Calculated properties

pristine rhodium (111) substrate, O atom (bonded to C, and to 2 Rh of the surface) of intact adsorbed HCHO, surface coverage 1.01 nm⁻²
functional: RPBE ΔSCF on r2SCAN+rVV10 geometries
core-level O 1s binding energy (from the Fermi level, calibrated to one measured line): 530.56 eV